Computed values

Within QSGW, monoclinic Zn₂NH₂F₃ (space group P2₁/m, No. 11) is found to have a minimum direct band gap (QSGW) of 8.18 eV.